Simulation summary

With DFT (r2SCAN), we obtain for Si• with Ge, O and Si back bonds near the interface of HfO$_{2}$/SiO$_{2}$ on Si$_{0.75}$Ge$_{0.25}$(001) coherently strained to Si (0.6 Å into the Si0.75Ge0.25 from interface 1, the upper (001) face of Si0.75Ge0.25 against SiO2, total charge 0, reaction: Si-H + NH3 → Si-NH2 + H2) (remark: one path at one site in one model; an end point may not be fully relaxed; the products have a lower arrangement; not checked against measurements) a product-state energy referenced to the isolated neutral passivated defect and gaseous NH$_{3}$ of 0.84 eV.
Calculations on H at an interstitial site in a-InGaZnO$_{4}$ (simulation cell of 168 atoms, sample ID 2, Fermi level at the conduction band bottom, energies vs. ½H$_{2}$) with DFT (r2SCAN) (remark: a learned potential made the glass; not checked against measurements; the trap may ionise in a larger cell) yield a formation energy of a hydroxyl with two nearby trapped electrons at the most stable site in charge state -1 of 0.64 eV.
With hybrid DFT (HSE06), we obtain for V_O near the orthorhombic Hf$_{0.5}$Zr$_{0.5}$O$_{2}$(100)/amorphous SiO$_{2}$ interface (0.7 Å into the orthorhombic Hf0.5Zr0.5O2 from interface 1, total charge +1, reaction: H in the O vacancy → the vacancy + H on a nearby anion) (remark: one path at one site in one model; not checked against measurements) an E$_{a}$ (forward) of 2.99 eV, an E$_{a}$,rev of 0.41 eV and an energy of reaction (final minus initial state) of 2.58 eV.
Calculations on polar o-Hf$_{0.5}$Zr$_{0.5}$O$_{2}$ co-doped on the cation sublattice with Ge (3.12%) and Ti (3.12%) (zero external stress, one Hf$_{15}$Zr$_{15}$GeTiO$_{64}$ SQS supercell, one domain, index 1 for the long axis and 3 for the polar axis, pointing along P relative to fluorite) with hybrid DFT (HSE06) (remark: not checked against measurements) yield a C$_{11}$ of 277 GPa, a C$_{22}$ of 389 GPa, a C$_{33}$ of 392 GPa, a C$_{23}$ of 125 GPa, a C$_{13}$ of 73 GPa and a C$_{12}$ of 103 GPa.